Computed values

According to PBEsol, the (110) facet of Fe₃Pd (space group Fm3̄m) (6.2-Å-thick slab) has a density of states within about 0.2 eV of the Fermi level of 1.002 states/eV per atom, a spin polarisation near the Fermi level of -63.58 % and a largest spin moment on one atom of 2.987 μB. At the LDA level, an atomically thin sheet of TiZr₂Se₆ (space group C2/m) (2L) shows a density of states within about 0.2 eV of the Fermi level of 0.148 states/eV per atom.